Computed values

We ran LDA on Ir3 Pt3 V2 (P-6m2, hexagonal) and found that its density of states within about 0.2 eV of the Fermi level is 0.810 states/eV per atom. When Ba1 Pd1 Zn2 (R-3m, rhombohedral) is calculated with r2SCAN (remark: without LO-TO splitting), the highest zone-center phonon frequency is 178 cm⁻¹. We ran PBEsol on ordered Ga₀.₅Al₀.₅Sb (R3m, rhombohedral) and found that its calculated band gap is 0.28 eV. We ran r2SCAN+SOC on Au5In (P-62m) and found that its calculated band gap is 0.00 eV. We ran PBEsol on Au1 N1 Ti3 (Pm-3m, cubic) (biaxially strained by +1% in the (001) plane) and found that its lowest optical phonon at the zone centre (negative if imaginary) is 130.4 cm⁻¹. We ran PET-OMat-S (machine-learned potential) on Al5N3As2 (R3m) and found that its formation energy is -0.72 eV per atom. When Ag2 Se2 Sr1 (P-3m1, trigonal) is calculated with MACE-MPA-0 (machine-learned potential), the formation energy is -0.89 eV per atom. We ran HSE06 on Ge1 Mn1 Rh1 Ti1 (F-43m, cubic) and found that its calculated band gap is 1.03 eV.